tetragonal AgGaSe2 (silver gallium selenide) [P4_2/m, #84]; DD-PBE0; theoretical lowest direct bandgap: 3.901 eV [experimental value: AgGaSe2 (I-42d): band gap = 1.8 eV]
LaIrH6 [R-3m], +2.4% biaxial strain in the (11-20) plane; HISS; theoretical lowest direct bandgap: 4.651 eV